DFT results

According to r2SCAN+rVV10 with HSE06 band edges, a Sn(100)/In2O3(0001) (corundum type) stack has an electron barrier height of -1.01 eV.

At the r2SCAN with hybrid band edges level, the Al0.6Be0.4O1.3/GaN interface (remark: a learned potential made the glass; this method failed a lab check: barrier for electrons) shows a conduction band offset (Al0.6Be0.4O1.3 relative to GaN) of 2.69 eV.

At the r2SCAN+rVV10 with HSE06 band edges level, DyH2(111) deposited on Si(110) (remark: this method failed a lab check: a barrier's change between two metals on one substrate; 4f levels left out) shows an electron barrier height of 0.841 eV and a hole barrier height of 0.275 eV.

At the r2SCAN+rVV10 with HSE06 band edges level, ZrTe2/1L ZrSe3 (remark: this method failed a lab check: a barrier's change between two contacts, against spectra) shows an electron barrier height of 0.450 eV and a hole barrier height of 0.774 eV.

According to r2SCAN+rVV10 with HSE06 band edges, Fm-3m HfN(100) on P42/mnm FeF2(001) (remark: this method failed a lab check: a barrier's change between two metals on one substrate) has an electron barrier height of 1.78 eV and a hole barrier height of 1.93 eV.

According to r2SCAN+rVV10 with HSE06 band edges, BaNb4O6(001) deposited on LaOCl(001) (remark: this method failed a lab check: a barrier's change between two metals on one substrate) has an electron barrier height of 0.442 eV and a hole barrier height of 5.16 eV.

According to r2SCAN with HSE06 band edges, In2AsP(110) covered by CoSi (remark: this method failed a lab check: a barrier's change between two contacts on one III–V crystal; this method failed a lab check: a barrier's change between two nitrides or other such compounds on Si or Ge) has an electron barrier height of -0.0494 eV and a hole barrier height of 0.800 eV.

According to r2SCAN+rVV10 with HSE06 band edges, Mg(0001)/1L SnS2 (remark: the sheet didn't stay whole; this method failed a lab check: a barrier's change between two contacts, against spectra) has an electron barrier height of -0.516 eV and a hole barrier height of 2.98 eV.